Formula; Symmetry; expt.; Theory; Result
Si₆GeC₅; P31m; -; DFT (r2SCAN); atomic volume 12 A^3/atom
SnSi₂CO₈; P4̄m2; -; PBE+U; atomic volume 17 A^3/atom
MoWS₂Se₂; P6̄m2; -; optB88-vdW; heat of formation -0.8 eV atom⁻¹
ilmenite-type NbLiO₃; R3̄; NbLiO3 (R3c): formation enthalpy -2.774 eV/atom; SevenNet-l3i5+D3(BJ) (machine-learned potential); heat of formation -2.5 eV atom⁻¹